In2Al2AsSb3 (P1), (010) surface, 6.6 Å film by optPBE-vdW -> VBM depth below vacuum 4.98 eV